Computed values

At the Stillinger-Weber (force field) level, CdHg6Te7 (space group No. 160) shows a volume of 34 Å³/atom.
According to DFT (PBEsol), ScInN2 (space group No. 166) has a lowest optical phonon at the zone centre (negative if imaginary) of 133.3 cm⁻¹, a mean electronic relative permittivity of 9.115, a long-wavelength refractive index (mean over directions) of 3.019 and a birefringence (extraordinary less ordinary index) of -0.080.